Calculated properties

According to HSE06 hybrid DFT, the point defect F(C) in 4H-carborundum (4H polytype, hexagonal (h) C site, charge -1, F relaxed off the site) (remark: from a small supercell, whose images affect the defect strongly) has a F–Si distance (4th nearest Si among the neighbors of F and of its original site) of 2.51 Å and a k_stretch(F–Si) for the 4th closest Si to F among those adjacent to it or to its initial site of 1.4 eV/Å².